Calculated properties

rev-vdW-DF2 predicts that Al(iPrNC(CH3)NiPr)I2 on Al-terminated Ni2Al3(10-11) (iPr-amd: N,N'-diisopropylacetamidinate) (remark: some starts fell apart, so it may be short-lived) has an Al–N bond length in the adsorbate of 1.96 Å, a largest C-N bond length inside the adsorbate of 1.54 Å and an Al–I bond length in the adsorbate of 2.95 Å.